DFT results

Within PBE, SrLa2Cu2O6 in I4/mmm is found to have an electronic DOS in a window of about ±0.4 eV centered on the Fermi energy of 0.192 states/eV per atom.